Relaxed structures from a DFT study of these cases, among others:
- the reaction Al(CH3)* + F* + CH4(g) → Al(CH3)2* + HF(g) at a top Al atom (originally bonded to 6 F) on α-AlF3(01-12) at its sixfold site
- the reaction Al(CH3)2* + F* → Al vacancy + AlF(CH3)2(g) at a top Al atom (originally bonded to 6 F) on α-AlF3(01-12) at its sixfold site
- the reaction Al* + 3 F* → Al vacancy + AlF3(g) at a top Al atom (originally bonded to 6 F) on α-AlF3(01-12) at its sixfold site
- the reaction Al* + 3 F* + 2 CH4(g) → Al vacancy + AlF(CH3)2(g) + 2 HF(g) at a top Al atom (originally bonded to 6 F) on α-AlF3(01-12) at its sixfold site
- the vacancy left by removing a top Al atom (originally bonded to 6 F) and 3 F on α-AlF3(01-12) at its sixfold site
- the etch reaction AlF3(s) + 2 CH4(g) → AlF(CH3)2(g) + 2 HF(g) of bulk AlF3 (R-3c)
- gaseous AlF(CH3)2
- the reaction Al(CH3)* + F* + Al(CH3)3(g) → Al(CH3)2* + AlF(CH3)2(g) at a top Al atom (originally bonded to 6 F) on α-AlF3(01-12) at its sixfold site

They can include metastable forms and reference structures, such as a clean host or a free molecule. Learned potentials proposed many of the starting structures, and made any amorphous part.

A slab (Al48C2F142H6), relaxed in r2SCAN+rVV10 with the first 56 atoms held:
198
Lattice="13.872 0 0 0.5614 13.8607 0 0 0 30" pbc="T T F"
F 6.68 0.451 6
F 13.616 0.451 6.001
F 3.353 3.916 6
F 10.285 3.914 6.001
F 6.958 7.379 6.001
F 13.898 7.383 6
F 3.633 10.847 6
F 10.57 10.849 6
F 1.965 0.369 7.363
F 8.901 0.369 7.363
F 3.991 1.794 7.396
F 10.927 1.794 7.397
F 5.574 3.834 7.363
F 12.509 3.834 7.362
F 0.663 5.26 7.395
F 7.6 5.259 7.396
F 2.246 7.3 7.363
F 9.181 7.299 7.362
F 4.272 8.725 7.396
F 11.207 8.725 7.395
F 5.854 10.765 7.363
F 12.791 10.765 7.363
F 0.944 12.19 7.396
F 7.88 12.19 7.396
Al 0.153 0.141 7.579
Al 7.089 0.141 7.579
Al 3.762 3.606 7.579
Al 10.697 3.606 7.58
Al 0.434 7.072 7.579
Al 7.37 7.071 7.579
Al 4.042 10.536 7.579
Al 10.978 10.537 7.579
Al 3.605 0.18 7.966
Al 10.541 0.18 7.967
Al 0.277 3.646 7.966
Al 7.214 3.645 7.967
Al 3.886 7.111 7.966
Al 10.822 7.111 7.965
Al 0.559 10.576 7.966
Al 7.494 10.576 7.966
F 6.93 1.913 8.076
F 13.866 1.913 8.076
F 2.002 3.298 8.083
F 8.938 3.297 8.086
F 3.603 5.378 8.076
F 10.539 5.378 8.075
F 5.611 6.763 8.085
F 12.546 6.763 8.082
F 7.211 8.843 8.075
F 14.147 8.843 8.077
F 2.283 10.227 8.084
F 9.219 10.228 8.083
F 3.883 12.308 8.076
F 10.819 12.308 8.077
F 5.891 13.693 8.084
F 12.827 13.693 8.084
F 4.141 3.343 9.423
F 11.071 3.363 9.433
F 0.807 6.799 9.424
F 7.747 6.81 9.426
F 4.427 10.272 9.421
F 11.348 10.251 9.427
F 1.111 13.726 9.415
F 8.012 13.749 9.431
F 3.308 0.608 9.619
F 10.232 0.585 9.615
F 6.902 4.079 9.612
F 13.831 4.072 9.612
F 3.57 7.536 9.616
F 10.517 7.502 9.631
F 7.183 11.003 9.612
F 14.115 11.001 9.611
F 12.405 0.587 10.837
F 2.417 10.995 10.85
F 11.508 12.387 10.846
F 5.467 0.618 10.92
F 0.679 2.011 10.871
F 7.599 2.03 10.897
F 2.125 4.066 10.857
F 9.069 4.081 10.908
F 4.269 5.49 10.884
F 5.731 7.542 10.886
F 12.665 7.51 10.894
F 0.948 8.936 10.869
F 7.879 8.953 10.866
F 9.35 10.989 10.904
F 4.561 12.421 10.89
F 11.197 5.464 10.993
Al 0.268 0.271 11.124
Al 3.873 3.75 11.136
Al 0.549 7.2 11.139
Al 7.484 7.222 11.141
Al 4.162 10.679 11.134
Al 11.109 10.675 11.148
Al 7.22 0.282 11.164
Al 10.814 3.711 11.168
Al 0.416 3.737 11.34
Al 7.345 3.763 11.34
Al 0.707 10.669 11.336
Al 7.629 10.683 11.343
Al 10.696 0.249 11.37
Al 3.749 0.291 11.358
Al 4.018 7.218 11.353
Al 10.954 7.21 11.381
F 10.418 2.022 11.576
F 3.488 2.054 11.62
F 5.588 3.44 11.61
F 12.543 3.399 11.605
F 7.089 5.53 11.605
F 14.041 5.501 11.617
F 2.265 6.889 11.618
F 9.198 6.905 11.634
F 3.767 8.98 11.614
F 10.718 8.976 11.636
F 12.83 10.333 11.603
F 5.873 10.354 11.61
F 7.364 12.439 11.603
F 14.335 12.429 11.613
F 2.554 13.823 11.615
F 9.483 13.792 11.59
F 13.805 0.744 12.857
F 6.985 0.754 12.924
F 3.527 4.22 12.87
F 7.181 7.702 12.885
F 14.104 7.671 12.878
F 3.845 11.15 12.871
F 10.828 11.16 12.899
F 11.032 0.006 13.035
F 10.525 4.021 12.963
F 1.163 10.374 13.037
F 4.166 0.037 13.081
F 0.82 3.464 13.058
F 7.732 3.538 13.052
F 4.403 6.938 13.077
F 11.337 6.966 13.119
F 7.994 10.361 13.056
F 13.004 11.001 14.234
F 8.007 12.538 14.214
F 2.132 0.671 14.305
F 5.674 4.218 14.331
F 12.642 4.004 14.353
F 0.89 5.603 14.41
F 7.854 5.657 14.424
F 2.377 7.549 14.425
F 4.498 9.082 14.378
F 1.272 12.539 14.35
Al 0.413 0.412 14.473
H 9.508 0.358 14.539
F 4.256 2.187 14.461
Al 3.951 3.922 14.518
Al 0.636 7.346 14.525
Al 7.586 7.396 14.537
F 9.337 7.574 14.462
F 11.481 9.093 14.545
Al 4.235 10.821 14.522
Al 11.275 10.839 14.543
F 5.975 11.005 14.479
Al 7.21 0.419 14.633
Al 10.91 3.808 14.642
Al 3.837 0.423 14.91
Al 0.527 3.849 14.887
Al 7.41 3.917 14.858
Al 4.147 7.35 14.912
Al 0.839 10.797 14.851
Al 7.777 10.848 14.861
F 6.978 2.166 14.989
Al 11.091 7.312 14.962
F 9.593 10.631 15.032
F 0.278 2.042 15.115
F 2.329 3.594 15.109
F 9.212 3.557 15.093
F 12.893 7.03 15.135
F 5.955 7.084 15.109
F 0.526 9 15.117
F 2.621 10.495 15.131
F 4.093 12.475 15.106
F 5.598 0.095 15.201
F 12.726 0.053 15.182
F 11.217 2.135 15.163
F 10.816 5.48 15.165
F 3.828 5.557 15.16
F 7.502 9.043 15.161
C 8.993 0.446 15.509
F 11.393 12.314 15.498
Al 11.103 0.304 15.894
H 9.05 1.394 16.029
H 9.493 13.414 16.128
F 14.312 11.261 16.403
F 7.584 11.361 16.439
F 3.428 0.817 16.475
F 14.041 4.249 16.464
F 7.117 4.29 16.457
F 3.861 7.796 16.489
F 10.785 7.661 16.558
C 11.436 0.49 17.775
H 12.16 1.287 17.969
H 12.43 13.429 18.175
H 10.546 0.711 18.367

A slab (Al48C2F142H6), relaxed in r2SCAN+rVV10 with the first 56 atoms held:
198
Lattice="13.872 0 0 0.5614 13.8607 0 0 0 30" pbc="T T F"
F 6.68 0.451 6
F 13.616 0.451 6.001
F 3.353 3.916 6
F 10.285 3.914 6.001
F 6.958 7.379 6.001
F 13.898 7.383 6
F 3.633 10.847 6
F 10.57 10.849 6
F 1.965 0.369 7.363
F 8.901 0.369 7.363
F 3.991 1.794 7.396
F 10.927 1.794 7.397
F 5.574 3.834 7.363
F 12.509 3.834 7.362
F 0.663 5.26 7.395
F 7.6 5.259 7.396
F 2.246 7.3 7.363
F 9.181 7.299 7.362
F 4.272 8.725 7.396
F 11.207 8.725 7.395
F 5.854 10.765 7.363
F 12.791 10.765 7.363
F 0.944 12.19 7.396
F 7.88 12.19 7.396
Al 0.153 0.141 7.579
Al 7.089 0.141 7.579
Al 3.762 3.606 7.579
Al 10.697 3.606 7.58
Al 0.434 7.072 7.579
Al 7.37 7.071 7.579
Al 4.042 10.536 7.579
Al 10.978 10.537 7.579
Al 3.605 0.18 7.966
Al 10.541 0.18 7.967
Al 0.277 3.646 7.966
Al 7.214 3.645 7.967
Al 3.886 7.111 7.966
Al 10.822 7.111 7.965
Al 0.559 10.576 7.966
Al 7.494 10.576 7.966
F 6.93 1.913 8.076
F 13.866 1.913 8.076
F 2.002 3.298 8.083
F 8.938 3.297 8.086
F 3.603 5.378 8.076
F 10.539 5.378 8.075
F 5.611 6.763 8.085
F 12.546 6.763 8.082
F 7.211 8.843 8.075
F 14.147 8.843 8.077
F 2.283 10.227 8.084
F 9.219 10.228 8.083
F 3.883 12.308 8.076
F 10.819 12.308 8.077
F 5.891 13.693 8.084
F 12.827 13.693 8.084
F 4.137 3.339 9.421
F 11.065 3.358 9.435
F 0.807 6.797 9.422
F 7.746 6.806 9.421
F 11.359 10.249 9.413
F 4.424 10.274 9.425
F 1.113 13.731 9.425
F 8.003 13.745 9.436
F 3.333 0.597 9.63
F 10.251 0.6 9.616
F 6.899 4.077 9.611
F 13.831 4.067 9.611
F 3.566 7.536 9.615
F 10.508 7.516 9.622
F 7.175 11.012 9.61
F 14.119 10.997 9.614
F 11.526 12.392 10.834
F 12.418 0.601 10.852
F 0.68 2.006 10.899
F 7.597 2.021 10.891
F 2.123 4.064 10.85
F 9.06 4.077 10.913
F 4.263 5.485 10.889
F 11.195 5.471 10.936
F 5.726 7.538 10.87
F 12.663 7.513 10.891
F 0.946 8.935 10.865
F 7.878 8.952 10.852
F 2.417 10.99 10.871
F 9.35 10.989 10.864
F 4.567 12.418 10.907
F 5.481 0.607 11
Al 0.273 0.264 11.144
Al 3.867 3.744 11.135
Al 0.546 7.2 11.136
Al 7.477 7.22 11.134
Al 4.166 10.676 11.142
Al 11.107 10.678 11.122
Al 7.246 0.275 11.173
Al 10.811 3.726 11.172
Al 0.413 3.738 11.336
Al 7.337 3.757 11.338
Al 0.702 10.663 11.341
Al 7.636 10.68 11.334
Al 3.75 0.283 11.382
Al 10.713 0.258 11.373
Al 4.018 7.215 11.351
Al 10.947 7.206 11.365
F 3.484 2.046 11.624
F 10.421 2.036 11.601
F 5.578 3.433 11.597
F 12.542 3.403 11.6
F 7.082 5.527 11.601
F 14.04 5.502 11.615
F 2.265 6.889 11.616
F 9.188 6.905 11.624
F 3.772 8.978 11.621
F 10.712 8.976 11.616
F 12.821 10.334 11.607
F 5.88 10.351 11.609
F 7.386 12.435 11.627
F 14.331 12.421 11.612
F 2.556 13.817 11.63
F 9.511 13.773 11.563
F 13.821 0.7 12.899
F 10.537 4.117 12.944
F 3.525 4.199 12.875
F 7.162 7.727 12.868
F 14.104 7.67 12.873
F 3.858 11.146 12.884
F 10.796 11.172 12.855
F 11.062 0.027 13.038
F 7.116 0.737 12.956
F 0.844 3.48 13.047
F 7.681 3.493 13.047
F 1.124 10.351 13.047
F 8.025 10.366 13.044
F 4.106 0.022 13.123
F 4.42 6.941 13.072
F 11.308 6.914 13.093
F 12.671 4.177 14.24
F 7.729 5.662 14.341
F 11.501 9.051 14.307
F 12.971 10.982 14.328
F 1.219 12.498 14.319
F 8.186 12.517 14.289
F 5.655 4.08 14.367
F 2.394 7.576 14.369
F 4.537 9.082 14.416
F 6.021 11.026 14.416
Al 0.353 0.357 14.544
F 4.205 2.141 14.471
Al 3.919 3.881 14.528
F 0.944 5.621 14.453
Al 0.656 7.356 14.517
Al 7.549 7.39 14.519
F 9.306 7.538 14.483
Al 4.275 10.815 14.527
Al 11.232 10.768 14.469
Al 7.393 0.378 14.639
F 2.097 0.584 14.566
H 11.103 1.687 14.559
Al 10.929 3.984 14.651
Al 0.498 3.867 14.85
Al 7.406 3.913 14.857
Al 4.136 7.337 14.908
Al 11.102 7.374 14.925
Al 0.846 10.781 14.871
Al 7.802 10.81 14.862
Al 3.903 0.385 14.969
F 0.192 2.046 15.038
F 9.176 3.797 15.001
F 9.595 10.455 15.027
F 5.732 0.096 15.121
F 7.251 2.083 15.092
F 2.296 3.572 15.125
F 3.832 5.532 15.129
F 5.929 7.088 15.137
F 12.906 7.052 15.1
F 0.55 8.994 15.144
F 7.462 9.029 15.146
F 2.643 10.503 15.106
F 4.176 12.444 15.173
F 9.059 0.394 15.261
F 10.845 5.611 15.262
F 11.184 12.303 15.301
F 13.262 13.819 15.353
C 11.158 2.218 15.524
Al 10.89 0.103 15.912
H 10.27 2.211 16.148
H 12.103 2.18 16.05
F 13.962 4.192 16.434
F 7.082 4.301 16.447
F 0.506 11.254 16.434
F 7.578 11.318 16.435
F 3.791 7.751 16.482
F 10.863 7.922 16.478
F 3.683 0.778 16.569
C 11.37 13.733 17.816
H 12.139 13.025 18.14
H 10.408 13.313 18.123
H 10.958 0.792 18.384
